DFT results

When SiFN(CH₃)₂* dissociation to N(CH₃)₂* + SiF* on Si-terminated WSi₂(112) (tetragonal phase) is calculated with optB88-vdW//rev-vdW-DF2 (remark: the same calculation in rev-vdW-DF2 missed its lab check; the surface itself rearranges), the activation barrier relative to the adsorbed reactant is 0.17 eV.
When the reaction H2O* → OH* + H* on Si-terminated CoSi2(111) precovered with 5.4 SiCl per nm² (periodic surface cell of 1.12 square nanometres) is calculated with rev-vdW-DF2 (remark: this method missed its lab check on clean surfaces' barriers), the activation barrier relative to the adsorbed reactant is 0.40 eV, the reverse E_a relative to isolated adsorbed products is 0.85 eV and the transition-state energy relative to that on the clean surface, both referenced to the gas phase is -0.11 eV.
When the reaction Ti(N(CH3)2)2Cl* → Ti(N(CH3)2)2* + Cl* on Al-terminated Al3Ti(110) is calculated with optB88-vdW//rev-vdW-DF2 (remark: the same calculation in rev-vdW-DF2 missed its lab check), the activation barrier relative to the adsorbed reactant is 0.48 eV.
We ran optB88-vdW//rev-vdW-DF2 on *BH₂F → *BH₂ + *F over W(110) (remark: the same calculation in rev-vdW-DF2 missed its lab check) and found that its activation barrier relative to the adsorbed reactant is 0.50 eV and its apparent activation barrier, referenced to the gas-phase reactant is -1.56 eV.
We ran r2SCAN+rVV10//rev-vdW-DF2 on the elementary step cyclo[CCH₂CHCHCHCH₂CH₂CH]* → cyclo[CCHCH₂CH₂CHCHCHCH]* + H* over Si-terminated IrSi(011) (lattice parameters b < a < c) (remark: the same calculation in rev-vdW-DF2 missed its lab check) and found that its activation barrier relative to the adsorbed reactant is 0.58 eV.
When H₂ dissociation (H₂* → 2 H*) on Ir(111) with 7.8 preadsorbed CH per nm² (periodic surface cell of 1.03 square nanometres) is calculated with optB88-vdW//rev-vdW-DF2 (remark: the same calculation in rev-vdW-DF2 missed its lab check on clean surfaces' barriers; a stray imaginary mode, so a lower structure may lie near; the saddle is mainly another motion than the bond's breaking), the activation barrier relative to the adsorbed reactant is 0.36 eV, the reverse E_a relative to isolated adsorbed products is 0.81 eV and the apparent activation barrier, referenced to the gas-phase reactant is 0.19 eV.
When the reaction CH3C(CH2)CHC(CH2)(CH3)O* → dmpd* + O* on Ru(10-15) (dmpd: 2,4-dimethylpentadienyl) is calculated with RPBE//rev-vdW-DF2, the activation barrier relative to the adsorbed reactant is 0.73 eV.
We ran rev-vdW-DF2 on the reaction Ti(CH3)(Cp)* → Ti(CH3)* + (Cp)* on Si-terminated C49-TiSi2(021) (axes a < c < b) (remark: this method missed its lab check; a much lower path may exist; DFT didn't follow the whole path) and found that its activation barrier relative to the adsorbed reactant is 1.66 eV.